Task: estimate the AM05 result for Ti3Mo (space group #225) (remark: doubtful: the cell and its end members may not have kept one structure).
Answer: energy of mixing from Mo and Ti in the Im-3m structure -63.33 meV/atom